Computed values

- indium zinc oxide (amorphous, 5 In per 1 Zn), In atom (bonded to 5 O at 2.10 to 2.21 Å), defect-free, quenched sample 3: r²SCAN with semicore states (remark: such values missed their lab check, which had only other elements; a learned potential made the glass) QCC C_Q for In-115 172 MHz
- uncoated rutile-phase SnO2(110), ordered monolayer of the sulfonic acid C6H6O3S (R-SO3H → RSO3* + H*, R = phenyl, H* on a surface anion), 4.66 molecules per nm², 2 per cell: BEEF-vdW on rev-vdW-DF2 geometries (remark: this kind of calculation missed its lab check; sensitive to the slab's thickness; such changes were mostly too negative; not every molecule is bonded to the surface) work function change upon coating (vacuum level shift, no band bending) -1.91 eV
- O loss from MoO2Br2* to give MoOBr2* and O* on the Si-terminated (112) facet of tetragonal-phase MoSi2 already covered by 12.1 O adatoms per nm², 1.24 nm² cell: harmonic transition-state theory on optB88-vdW//rev-vdW-DF2 (remark: the same calculation in rev-vdW-DF2 missed its lab check on clean surfaces' barriers; the surface itself rearranges; the layer rearranges into a higher form than its reference, and a lower one may exist; it may split as it lands; the layer has a lower arrangement that the search missed; may include a further rebuilding of the surface; only an estimate, as no saddle converged; may be too fast, as any rise to the separated fragments isn't counted) log10 of the forward rate constant in s⁻¹ at 200 °C 3.7, log10 of the forward rate constant in s⁻¹ at 300 °C 5.1, log10 of the forward rate constant in s⁻¹ at 400 °C 6.1
- Al(CH3)2* dissociation into Al(CH3)* and CH3* on Pt(111): harmonic transition-state theory on r²SCAN+rVV10//rev-vdW-DF2 (remark: the same calculation in rev-vdW-DF2 missed its lab check on barriers; no saddle, as the path falls straight to the products; a reactant or product has no intact minimum) common logarithm of the rate constant of the back reaction in s⁻¹ per site, at 300 °C and unit coverages 8.1
- Al3Ir (space group P63/mmc), free-standing 0.82 nm diameter [0001] nanowire, 27 atoms per repeat, as Al20Ir7, 300 K, current along the wire: PBEsol on rescaled r²SCAN geometries (remark: not checked against measurements; partly reconstructed from the ideal cut) ballistic Landauer conductance 2.43 G₀, conductance per unit cross-section in the ballistic limit 0.353 ×10¹⁵ S/m², specific ballistic conductance (G/A) divided by its bulk value 0.901, σ/σ_bulk (same constant τ) 0.690
- reaction Ir(C2H4)2(Cp)* → Ir(C2H4)2* + (Cp)* on Ir(111) precovered with 5.6 CO per nm², 1.61 nm² cell: harmonic transition-state theory on optB88-vdW//rev-vdW-DF2 (remark: the same calculation in rev-vdW-DF2 missed its lab check on clean surfaces' barriers; any barrier to entering the layer is left out; DFT didn't follow the whole path; may be too fast, as any rise to the separated fragments isn't counted) log10 of the unblocked reaction probability per gas-surface encounter at 300 °C (no blocking by the layer) -4.8
- a-InGaZnO (In:Ga:Zn = 2:3:1), 11 O atoms (those within 4 Å of the defect) at an O vacancy holding one H (charge -1; as H on metal; the missing O was bonded to 3 In and 1 Ga; nearest metals Ga at 2.0 Å, In at 2.3 Å, In at 2.3 Å, In at 2.4 Å and Ga at 2.8 Å): r2SCAN (remark: not checked against measurements; a learned potential made the glass; it may ionize in a larger cell; metals trap two of the electrons, and in HSE06 such forms are almost never as stable as charge +1; includes a lasting rearrangement of the glass; without the cell's charged background, about 0.2 eV higher per unit of positive charge) average defect-induced change in the initial-state O 1s binding energy of the same atoms -0.18 eV
- Ni(Me-amd)2 adsorbed on Al/Ni-terminated NiAl(110) precovered with 5.5 C2H5 per nm², 1.64 nm² cell, Me-amd: N,N'-dimethylacetamidinate: rev-vdW-DF2 (remark: this method missed its lab check on clean surfaces; the layer rearranges into a lower form than its reference) ΔE_ads (negative for stable adsorption) -0.78 eV
- diamond cubic Si (space group Fd-3m), Se on Si's site next to Zn on Si's site, charge +1, spin 1/2, about Cs symmetry, nucleus: Si with 1 Zn at 2.33 Å and 3 Si at 2.33 to 2.34 Å, 4.0 Å from the atom with the most spin: HSE06 (remark: probably depends on the cell's size; rough, as it's sensitive to the k-mesh; the isotropic part lacks core polarization) eigenvalue of A(²⁹Si) closest to zero 8.56 MHz, median-magnitude eigenvalue of A(²⁹Si) 11.9 MHz, ²⁹Si principal hyperfine coupling constant of largest magnitude 12.6 MHz
- Sn-doped AlSb (F-43m, 5.4×10²⁰ cm⁻³, 3.12% of Al sites substituted), periodic array of neutral dopants, at the undoped r2SCAN+rVV10 lattice, no spin-orbit coupling: r2SCAN (remark: not checked against measurements; its carriers are neither clearly free nor bound) height of the L valley above the bottom of the conduction band in the pure host 0.229 eV, height of the zone-center valley above the bottom of the conduction band in the pure host 0.626 eV
- Si-N bond breaking by H2O (aqueous, Si3N4 cluster model Si(NH2)2(OH)-NHSiH3), 2 further explicit waters, in pure water, associative path: ωB97M-V/SMD//B3LYP-D4 (remark: this method missed its lab check; ωB97M-V's Si-N barriers are far below those from measured etch rates) contribution of the gas-phase electronic energy to Δ‡G at T = 25 °C 49.5 kJ mol⁻¹, implicit solvation contribution to the free energy barrier at 25 °C -39.8 kJ mol⁻¹, ZPE contribution to ΔG‡ at 25 °C 6.8 kJ mol⁻¹, thermal enthalpy part of the Gibbs energy barrier at 25 °C -6.1 kJ mol⁻¹, −TΔS contribution to ΔG‡ at 25 °C 54.2 kJ mol⁻¹
- lone Nb ad-atom on Au(111): transition-state theory on RPBE with r²SCAN+rVV10's prefactor (remark: the same calculation in r2SCAN+rVV10 missed its lab check on barriers; the adatom is metastable, as it's lower once it enters or rearranges the surface; the prefactor is assumed, and may be tenfold off; only a scale, as the barrier is under 3 kT) single-path rate of place exchange between adatom and surface atom at 100 °C 2.1e+11 s⁻¹, single-path rate of place exchange between adatom and surface atom at 250 °C 4.7e+11 s⁻¹, single-path rate of place exchange between adatom and surface atom at 400 °C 7.3e+11 s⁻¹